Simulation summary

DFT (r2SCAN) run on Rb2NaAsF6 (Fm-3m, cubic) finished: formation energy from the elements = -2.69 eV per atom
DFT (r2SCAN) run on Co4Ni3(105) surface (I4/mmm, tetragonal) finished: surface energy γ = 2.42 J m⁻²
DFT (r2SCAN) run on K2Ta3Cl9 (C2/m, monoclinic) finished: magnetization M = 0.00 μB per atom
DFT (r2SCAN) run on pyrochlore Y2Ti2O7(111) surface (Fd-3m, cubic) (remark: may be polar) finished: surface energy γ = 1.45 J m⁻²
r²SCAN+rVV10 run on BaAlBO4 (Cm) finished: magnetization M = 0.00 μB per atom
DFT (r2SCAN) run on LiLa2MoO6 (P21/c), (011) surface, another cut finished: surface energy γ = 0.87 J m⁻²
r²SCAN+rVV10 run on BaMgF4 (Cmcm) finished: magnetization M = 0.00 μB per atom
DFT (r2SCAN) run on CaV2O6(110) surface (C2/m, monoclinic) finished: surface energy γ = 0.58 J m⁻²
DFT (r2SCAN) run on Li2S (P6_3/mmc, hexagonal) finished: bulk modulus B = 41 GPa; vs observed: Li2S (Fm-3m): bulk modulus 52 GPa
AFQMC on cohesion (with the RPA's size correction) run on SbSiSe3 (R-3, rhombohedral) finished: AFQMC cohesive energy = 3.44 eV per atom, relative correlation contribution to the cohesive energy = 61 %
DFT (r2SCAN) run on LuMn5Al7 (Imm2) finished: theoretical band gap Eg = 0.00 eV
PBEsol+DMFT at 600 K with a fixed double counting run on Mn2FeSn3 (Cmmm) finished: magnetic-ion character at the poorer band edge in DMFT, set to 0 if gapless or if a wide band determines the gap = 0.00 %, DMFT average long-lived local moment per Mn atom = 2.88 μB